DFT results

TlGaSeTe, substitutional arsenic on the tellurium site in a sheet, 25% As-doped / GGA-PBEsol (remark: doubtful) / WF 5.0 eV
rock-salt ScN in Fm-3m, (001) surface, 6.7 Å film / GGA-PBEsol / EA 3.5 eV